{"formula": "CoCuBeSi", "sg": "F-43m", "xc": "DFT-r2SCAN", "cell volume per atom [Å³ per atom]": 10.1}
{"formula": "Ba2CaSnTe4", "sg": "Ama2", "xc": "DFT-HSE06", "calculated smallest direct gap [eV]": 1.85, "calculated SOC-corrected band gap [eV]": 1.75, "ρ [g/cm³]": 5.04, "energy relative to competing phases [meV/atom]": 35}
{"formula": "LaBi10AuTa4O28 (011) surface", "sg": "P1, #1", "xc": "DFT-r2SCAN", "surface energy [J/m2]": 0.67}
{"formula": "HgZn2GaAsSe3 (122) surface", "sg": "Pmm2, #25", "xc": "r²SCAN+rVV10", "surface energy [J/m2]": 0.55}